Computed values

We ran r2SCAN meta-GGA on VTaP2O10 (P4mm) (remark: doubtful: the cell and its end members may not have kept one structure) and found that its enthalpy of mixing ΔH_mix from the P4/nmm end members TaPO5 and VPO5 is 18.04 meV/atom.